| formula | space group | system | method | remark | result |
|---|---|---|---|---|---|
| Cu2GeS3 | Imm2, No. 44 | dilute point defect B_S | r2SCAN meta-GGA | with a chemical potential of -0.6 eV for the replaced atom | heat of solution from its element 1.89 eV |
| zinc-blende GaSb | - | interstitial Br (Br_i) diffusion, 1+ charge state | CCSD(T) embedded in RPA+ | The final single points moved r2SCAN's barrier by -0.14 eV, so it depends on the k-points, or on which electronic state a run finds; not checked against measurements | migration barrier (in all three dimensions) 1.16 eV |
| Al2CS | I-42d, No. 122 | point defect S_Al | r2SCAN with HSE06 band edges | - | unpaired electrons (charge +3) 0.00; unpaired electrons (charge +2) 1; unpaired electrons (charge +1) 0.00; unpaired electrons (charge 0) 1; unpaired electrons (charge -1) 0.00 |
| SrZn13 | Fm-3c, No. 226 | neutral point defect V_Sr, Sr-rich limit | r2SCAN meta-GGA | - | unrelaxed formation energy 3.28 eV |
| Al4As4CdSe | R3m, No. 160 | point defect Li_Cd | r2SCAN with HSE06 band edges | further charges may be stable | zero phonon line (electron capture at charge 0) 1.86 eV; relaxation energy (electron capture at charge 0) 0.50 eV; mean phonon energy (electron capture at charge 0) 28 meV; lower bound on the Huang Rhys factor (electron capture at charge 0) 17.7; classical barrier to nonradiative capture (electron capture at charge 0) 0.93 eV; emission peak if radiative (electron capture at charge 0) 1.37 eV |
| N3WY | P21/m, No. 11 | point defect H_i, under the most favorable growth conditions for the defect | r2SCAN with HSE06 band edges | - | formation energy with Fermi level at valence band top (charge +1) -0.99 eV; formation energy with Fermi level at valence band top (charge 0) 1.37 eV; formation energy with Fermi level at valence band top (charge -1) 3.74 eV |
| InLaPt4 | F-43m, No. 216 | (110) surface, terminated by LaPt2In over 2 Pt | r2SCAN meta-GGA | - | work function 3.4 eV |
| scheelite-type GdO4V | - | (110) surface, terminated by a half-occupied layer of O over a half-occupied layer of O and GdV, from the bulk band edges | HSE06 hybrid DFT | - | ionization potential 8.4 eV |
| YAG (Al5O12Y3) | - | point defect V_Al, 24d site (0.38, 0, 0.25) | r2SCAN with HSE06 band edges | - | unpaired electrons (charge -2) 1; unpaired electrons (charge -3) 0.00 |
| Au4HfY | P4/mmm, No. 123 | (100) surface, terminated by a half-occupied layer of HfAu2 over YAu2 | r2SCAN meta-GGA | - | outer atoms move out from slab middle (Hf) -0.44 Å; outer atoms move out from slab middle (Au) -0.04 Å |
| Si2.833Te0.167N4 | P63/m | random alloy | r2SCAN meta-GGA | - | mixing energy 74.4 meV/atom; interaction parameter 3.310 eV per shared site; density 3.48 g/cm³; volume above Vegard's law -0.3 % |
| HfO2 | Pca21 | Al on Hf's site next to La on Hf's site | PBE0 | the host may rearrange around Al_Hf–La_Hf(+1); the host may rearrange around La_Hf(+1) | binding energy (positive if they attract) (Al_Hf(0) + La_Hf(+1) → Al_Hf–La_Hf(+1)) 1.44 eV |
| Sc3Zn5 | I4/mmm, No. 139 | (101) surface, terminated by a half-occupied layer of Sc over Zn and Sc | r2SCAN meta-GGA | - | outer atoms move out from slab middle (Sc) -0.15 Å |
| wurtzite AlN | - | Ga_Al–Si_Al complex | r2SCAN meta-GGA | - | transition level above valence band (+1/-1) 4.83 eV |
| Ca5MgZn2 | I4/mcm | (101) surface, ending in Ca over Zn | r2SCAN meta-GGA | - | work function 2.8 eV |
| Al3Ca2Zn | Cm, No. 8 | (010) surface, terminated by Al3Ca2Zn over Al3Ca2Zn | r2SCAN meta-GGA | - | outer atoms move out from slab middle (Ca) 0.10 Å; outer atoms move out from slab middle (Zn) -0.12 Å |
| RbInP2O7 | P21/c | (110) surface, ending in O over half a plane of Rb2O2 and Rb | r2SCAN meta-GGA | - | filled surface states above valence top 0.81 eV; empty surface states below conduction bottom 0.37 eV; tensile surface stress averaged over directions 0.8 N/m |
| HfO4Zr | Pc, No. 7 | Al_Zr–Al_Zr complex, ordered mixed crystal | r2SCAN meta-GGA | the host may rearrange around Al_Zr–Al_Zr(0) | binding energy (positive if they attract) (Al_Zr(0) + Al_Zr(0) → Al_Zr–Al_Zr(0)) 1.00 eV |
| AlGa3N4 | P-43m, No. 215 | (110) surface, terminated by GaAlN2 over Ga2N2, from the bulk band edges | HSE06 hybrid DFT | - | ionization potential 6.6 eV |
| SrMgF4 | Cmc21 | interstitial F | r2SCAN with HSE06 band edges | - | transition level above valence band (+1/0) 1.19 eV; transition level below conduction band (+1/0) 7.93 eV; transition level above valence band (0/-1) 2.46 eV; transition level below conduction band (0/-1) 6.67 eV |
| hexagonal diamond Si | P63/mmc | interstitial Si, in the growth that favours it most | r2SCAN with HSE06 band edges | further charges may be stable | formation energy with Fermi level in mid gap 3.76 eV |
| NbTe4 | P4/mcc, No. 124 | (110) surface, terminated by Te over Te and Nb | r2SCAN+rVV10 | - | work function 4.0 eV |
| θ-CuAl2 | I4/mcm | dilute Sn solute | r2SCAN meta-GGA | it replaces Al | heat of solution at saturation 0.81 eV; change of volume 8.8 Å³ per solute atom; strongest binding with a neighbouring vacancy 0.22 eV |
| K2InCl5·H2O | Pnma, No. 62 | (100) surface, terminated by 2 H over O, Cl and 2 Cl | r2SCAN meta-GGA | - | outer atoms move out from slab middle (H) -0.14 Å |
| AgInSe3Zn | Cm, No. 8 | (010) surface, terminated by AgInSe3Zn over AgInSe3Zn, from the bulk band edges | r2SCAN+rVV10 | - | electron affinity 4.9 eV |
| MgSb2Sr2 | Cmc21, No. 36 | point defect Ni_Mg, under the most favorable growth conditions for the defect | r2SCAN+rVV10 with HSE06 band edges | - | formation energy with Fermi level in mid gap 1.13 eV |
| Mg6SeS5 | C2/m | Cr on Mg's site, site 4i at 0.26 0 0.75 | HSE06 hybrid DFT | - | transition level above valence band (+1/0) 1.55 eV; transition level below conduction band (+1/0) 1.98 eV; transition level above valence band (0/-1) 3.01 eV; transition level below conduction band (0/-1) 0.53 eV |
| Rh3Si4 | Pnma, No. 62 | (001) surface, terminated by Si over Rh (out of RhSi), a half-occupied layer of Rh, Si, Si, Si (out of RhSi), Rh and Si | r2SCAN meta-GGA | - | tensile surface stress averaged over directions 0.2 N/m |
| AuBaFS | Cmme, No. 67 | point defect S_F | r2SCAN with HSE06 band edges | further charges may be stable | unpaired electrons (charge 0) 1; unpaired electrons (charge -1) 0.00 |
| Ru5Si3 | Pbam, No. 55 | dilute W solute | r2SCAN meta-GGA | it replaces Si; with a chemical potential of -1.32 eV for the replaced atom | heat of solution from its element -0.83 eV |
| C | - | W migration by the interstitial mechanism, diamond-cubic, charge 0 | CCSD(T) embedded in RPA+ | The region's orbitals weren't clearly set apart from the rest in both structures, so the two regions may not be alike; The program warned of embedding_orbital_count_uncertain | migration barrier (in all three dimensions) 4.20 eV |
| KS2Sb | C2/c, No. 15 | (110) surface, terminated by K over S, from the bulk band edges | HSE06 hybrid DFT | - | ionization potential 4.1 eV |